Calculations on the interface of β-(AlₓGa₁₋ₓ)₂O₃ (x = 0.75) with β-AlGaO₃, (2̄01) orientation, at the in-plane lattice constant of β-AlGaO₃ with a dielectric-dependent hybrid + spin-orbit coupling (remark: this method failed a lab check: barrier for holes) yield a hole barrier from the first layer into the second of -0.203 eV. Calculations on β-Ga2O3/β-Al0.75In0.25GaO3 on β-AlIn0.5Ga0.5O3(001) with a dielectric-dependent hybrid + spin-orbit coupling (remark: this method failed a lab check: barrier for holes) yield a hole barrier from the first layer into the second of 0.0317 eV. Calculations on the interface of Ge with In₀.₀₆₂₅Al₀.₉₃₇₅As₀.₁₈₇₅P₀.₈₁₂₅, (110) orientation, at the in-plane lattice constant of GaAs with HSE06 + spin-orbit coupling yield a hole barrier from the first layer into the second of 1.45 eV, a computed first layer's gap of 0.711 eV and a computed second layer's gap of 2.02 eV. Calculations on the interface of LaAlₓY₁₋ₓO₃ (x = 0.5) with SrZrO₃, (001) orientation, at the in-plane lattice constant of KTa₀.₂₅Nb₀.₇₅O₃ with a dielectric-dependent hybrid + spin-orbit coupling yield a hole barrier from the first layer into the second of 0.412 eV, a computed first layer's gap of 6.75 eV and a computed second layer's gap of 5.90 eV. With HSE06 + spin-orbit coupling, we obtain for the interface of ZnO with MgₓZn₁₋ₓO (x = 0.375), (0001) orientation, at the in-plane lattice constant of Mg₀.₃₇₅Zn₀.₆₂₅O (remark: this method failed a lab check: barrier for holes) a hole barrier from the first layer into the second of 0.366 eV. Calculations on the interface of KₓAg₁₋ₓNbO₃ (x = 0.5) with KNbO₃, (001) orientation, at the in-plane lattice constant of KTa₀.₅Sb₀.₅O₃ with a dielectric-dependent hybrid + spin-orbit coupling yield a hole barrier from the first layer into the second of 0.260 eV, a computed first layer's gap of 2.71 eV and a computed second layer's gap of 2.91 eV. Calculations on GaAs0.5P0.5/MgS on Ge(110) with HSE06 + spin-orbit coupling yield a hole barrier from the first layer into the second of 2.51 eV, a computed first layer's gap of 1.64 eV and a computed second layer's gap of 4.53 eV. With HSE06 + spin-orbit coupling, we obtain for the interface of InP with HgₓMg₁₋ₓSe (x = 0.1875), (110) orientation, at the in-plane lattice constant of InP a hole barrier from the first layer into the second of 0.810 eV, a computed first layer's gap of 1.38 eV and a computed second layer's gap of 2.46 eV. With a dielectric-dependent hybrid + spin-orbit coupling, we obtain for the interface of β-Ga₂O₃ with β-(InₓGa₁₋ₓ)₂O₃ (x = 0.125), (001) orientation, at the in-plane lattice constant of β-In₀.₂₅Ga₁.₇₅O₃ (remark: this method failed a lab check: barrier for holes) a hole barrier from the first layer into the second of 0.0456 eV. With a dielectric-dependent hybrid + spin-orbit coupling, we obtain for the interface of β-AlGaO₃ with β-(AlₓGa₁₋ₓ)₂O₃ (x = 0.625), (001) orientation, at the in-plane lattice constant of β-AlIn₀.₂₅Ga₀.₇₅O₃ (remark: this method failed a lab check: barrier for holes) a hole barrier from the first layer into the second of 0.0982 eV. With HSE06 + spin-orbit coupling, we obtain for the interface of InP with Hg₀.₁₂₅Cd₀.₇₅Mg₀.₁₂₅S, (110) orientation, at the in-plane lattice constant of InP a hole barrier from the first layer into the second of 0.861 eV, a computed first layer's gap of 1.38 eV and a computed second layer's gap of 2.02 eV. With a dielectric-dependent hybrid + spin-orbit coupling, we obtain for the interface of SrZrₓTi₁₋ₓO₃ (x = 0.5) with SrZrₓHf₁₋ₓO₃ (x = 0.5), (001) orientation, at the in-plane lattice constant of SrZr₀.₅Ti₀.₅O₃ a hole barrier from the first layer into the second of 0.289 eV, a computed first layer's gap of 4.60 eV and a computed second layer's gap of 6.09 eV. With HSE06 + spin-orbit coupling, we obtain for the interface of Ge with CdS, (110) orientation, at the in-plane lattice constant of MgS₀.₆₈₇₅Se₀.₃₁₂₅ a hole barrier from the first layer into the second of 1.89 eV, a computed first layer's gap of 0.429 eV and a computed second layer's gap of 2.08 eV. Measurements on the interface of Ge with CdS find a valence band offset of 1.75 eV (Ge's edge is the higher). With HSE06 + spin-orbit coupling, we obtain for the interface of GaN with In₀.₂₅Al₀.₁₂₅Ga₀.₆₂₅N, (101̄0) orientation, at the in-plane lattice constant of GaN (remark: this method failed a lab check: barrier for holes) a hole barrier from the first layer into the second of -0.203 eV. With a dielectric-dependent hybrid + spin-orbit coupling, we obtain for the interface of SrGeO₃ with BiGaO₃, (001) orientation, at the in-plane lattice constant of SrTiO₃ a hole barrier from the first layer into the second of -1.01 eV, a computed first layer's gap of 2.21 eV and a computed second layer's gap of 3.19 eV. Calculations on In0.3125Al0.6875P/Ge on Ge(110) with HSE06 + spin-orbit coupling yield a hole barrier from the first layer into the second of -1.42 eV, a computed first layer's gap of 2.17 eV and a computed second layer's gap of 0.716 eV.